rhombohedral Ni6MnBi (R-3m, no. 166), 2 + 2 superlattice by PBEsol => volume per atom 12.1 Å3/atom
Cu2SiGeAs2Te2 (R3m), 1 + 1 superlattice by PBEsol => density of electronic states g(E) within roughly 0.4 eV on either side of the Fermi level 0.301 states/eV per atom
GdZn2SiGe (P4/mmm), 1 + 1 superlattice by PBEsol => volume per atom 17.7 Å3/atom
monoclinic SiGeS2Se2 (C2/m, no. 12), 1 + 1 superlattice by SCAN+rVV10 (remark: doubtful: it includes the strain energy of another functional's geometry) => E_f -0.47 eV atom⁻¹
B19 MoPt by TM => density of electronic states g(E) within roughly 0.4 eV on either side of the Fermi level 0.674 states/eV per atom
tetragonal ZrNi2SiGe (I4mm, no. 107), 1 + 1 superlattice by r2SCAN => density of electronic states g(E) within roughly 0.4 eV on either side of the Fermi level 0.589 states/eV per atom
hexagonal YPtNiIn (P63mc, no. 186) by TPSS => density of electronic states g(E) within roughly 0.4 eV on either side of the Fermi level 0.602 states/eV per atom
1T-PdSe2 (P-3m1, no. 164) by optB88-vdW => bulk modulus B 55 GPa
orthorhombic TiCoRhSi (Cmme, no. 67), 1 + 1 superlattice by PET-OMat-S (machine-learned potential) => E_f -0.74 eV atom⁻¹
tetragonal HgGeBiSb (P-4, no. 81), 2 + 2 superlattice by r2SCAN => E_f 0.14 eV atom⁻¹
monoclinic La2Ni2SnSiN2 (P21/m, no. 11), 2 + 2 superlattice by r2SCAN => mean shortest distance from Si to any other atom 1.743 Å, mean shortest distance from Sn to any other atom 2.229 Å
kotulskite (PdTe) (P63/mmc, no. 194) by r2SCAN => ρ_calc 8.930 g/cc, mean nearest-neighbour distance 2.810 Å, unit cell dimension a 4.184 Å, lattice constant c 5.741 Å, avg. distance from Pd to its 8 NNs 2.825 Å; vs experiment: density = 9.18 g/cm³ (kotulskite, nickeline type), a = 4.152, c = 5.672 Å (NiAs type, 298 K)
hexagonal LuSe (P63/mmc, no. 194) by r2SCAN => density of electronic states g(E) within roughly 0.4 eV on either side of the Fermi level 0.338 states/eV per atom
tetragonal TaRhAu (I4mm, no. 107) by PET-OMAD-S (machine-learned potential) => E_f -0.40 eV atom⁻¹
rhombohedral Hg2Cd2S2TeSe (R3m, no. 160), 2 + 2 superlattice by PBEsol+D3(BJ) (remark: doubtful: it includes the strain energy of another functional's geometry) => E_f -0.32 eV atom⁻¹
tetragonal Pt4Ag2InGa (P4/mmm, no. 123), 1 + 1 superlattice by SCAN (remark: doubtful: it includes the strain energy of another functional's geometry) => E_f -0.34 eV atom⁻¹